Calculated properties

r2SCAN molecular dynamics gives one impact of a neutral 25 eV Cl atom on F-terminated Si(100)-(2×1) (one F per dimer atom) (θ = 0°, impact point 0.1 Å from the uppermost Si atom, impact parameter 0.59 Å to an F at +1.5 Å and 0.10 Å to an Si at 0 Å relative to the top, Ts = 0 K, depth positive below the highest host atom, negative above) (remark: one trajectory, not a mean) an instantaneous slab kinetic energy (t = 34.1 fs) of 15.67 eV, an instantaneous slab kinetic energy (t = 44.4 fs) of 16.49 eV, an instantaneous slab kinetic energy (t = 140.9 fs) of 6.16 eV, an instantaneous slab kinetic energy (t = 251.8 fs) of 8.16 eV, an instantaneous slab kinetic energy (t = 338 fs) of 7.51 eV and an instantaneous slab kinetic energy (t = 456.8 fs) of 5.73 eV. HSE06-D3(BJ)//r2SCAN+rVV10 predicts that the reaction Co* + 2 F* + HCl(g) → Co vacancy + CoFCl(g) + HF(g) at a top Co atom (originally bonded to 5 F) on (110) CoF2 (lateral cell area of 1.25 nm²) (remark: r2SCAN+rVV10 missed its lab check on which materials etch) has a total reaction energy per atom removed of 3.67 eV.